Simulation summary

According to r2SCAN + spin-orbit coupling, ordered Mg0.2Cd0.8O (I4/m) (remark: The undoped crystal's own electrons and holes change the coefficient by 10 μV/K or more up to 10¹⁹ per cm³ at 600 K and up to 10²⁰ at 900 K, and the second set's often at heavier doping and lower temperature too. Those values, of which some even have their sign reversed, hang on the gap, and on giving electrons and holes the same relaxation time. r2SCAN usually makes a gap too narrow. HSE06 gives these bands a gap of 1.33 eV) has an intrinsic carrier concentration ni at T = 600 K of 4.9e+17 cm⁻³ and an intrinsic carrier concentration ni at T = 900 K of 4.7e+18 cm⁻³.
At the r2SCAN + spin-orbit coupling level, α-lead(II) oxide shows an intrinsic carrier concentration ni at T = 900 K of 1.3e+16 cm⁻³.
According to hybrid DFT (HSE06), MoDyB4 (Pbam) has an intrinsic carrier concentration ni at T = 300 K of 2.9e+15 cm⁻³, an intrinsic carrier concentration ni at T = 600 K of 1.2e+18 cm⁻³ and an intrinsic carrier concentration ni at T = 900 K of 1.3e+19 cm⁻³.
According to HSE06 + spin-orbit coupling, Ruddlesden–Popper Hf2Ba3S7 (I4/mmm) has an intrinsic carrier concentration ni at T = 900 K of 1.3e+16 cm⁻³.
According to HSE06 + spin-orbit coupling, SnBi4Te7 (P-3m1) has an intrinsic carrier concentration ni at T = 300 K of 2.8e+18 cm⁻³, an intrinsic carrier concentration ni at T = 600 K of 1.8e+19 cm⁻³ and an intrinsic carrier concentration ni at T = 900 K of 4.6e+19 cm⁻³.
At the HSE06 + spin-orbit coupling level, SrIn2N2 (P63/mmc) shows an intrinsic carrier concentration ni at T = 600 K of 3.7e+14 cm⁻³ and an intrinsic carrier concentration ni at T = 900 K of 2.7e+16 cm⁻³.
According to HSE06 + spin-orbit coupling, Rb2SnAs2 (Ibam) has an intrinsic carrier concentration ni at T = 900 K of 5.7e+15 cm⁻³.
According to r2SCAN + spin-orbit coupling, stannite copper zinc germanium sulfide (remark: The undoped crystal's own electrons and holes change the coefficient by 10 μV/K or more up to 10¹⁹ per cm³ at 900 K, and the second set's often at heavier doping and lower temperature too. Those values hang on the gap, and on giving electrons and holes the same relaxation time. r2SCAN usually makes a gap too narrow. HSE06 gives these bands a gap of 1.64 eV) has an intrinsic carrier concentration ni at T = 600 K of 2e+16 cm⁻³ and an intrinsic carrier concentration ni at T = 900 K of 6.4e+17 cm⁻³.
According to HSE06 + spin-orbit coupling, HgCdTe2 (I-42d) has an intrinsic carrier concentration ni at T = 300 K of 1.7e+14 cm⁻³, an intrinsic carrier concentration ni at T = 600 K of 5.7e+16 cm⁻³ and an intrinsic carrier concentration ni at T = 900 K of 5.4e+17 cm⁻³.
According to r2SCAN + spin-orbit coupling, BiAuNa2 (Cmcm) (remark: The undoped crystal's own electrons and holes change the coefficient by 10 μV/K or more up to 10¹⁸ per cm³ at 300 K, up to 10¹⁹ at 600 K and up to 10²⁰ at 900 K, and the second set's often at heavier doping and lower temperature too. Those values hang on the gap, and on giving electrons and holes the same relaxation time. r2SCAN usually makes a gap too narrow. HSE06 gives these bands a gap of 0.39 eV) has an intrinsic carrier concentration ni at T = 300 K of 9.8e+16 cm⁻³, an intrinsic carrier concentration ni at T = 600 K of 3.9e+18 cm⁻³ and an intrinsic carrier concentration ni at T = 900 K of 1.9e+19 cm⁻³.
At the r2SCAN + spin-orbit coupling level, Ba2Bi2O2S3 (C2/m) shows an intrinsic carrier concentration ni at T = 900 K of 1.7e+16 cm⁻³.
At the HSE06 + spin-orbit coupling level, MgAs4 (P41212) shows an intrinsic carrier concentration ni at T = 900 K of 3.4e+16 cm⁻³.